compound	space group	method	n(As 4p) per atom summed over filled states	occupied As 4p band center relative to the Fermi level [eV]
Ni12SiAs3	P4/mmm	r2SCAN	3.7	-5.94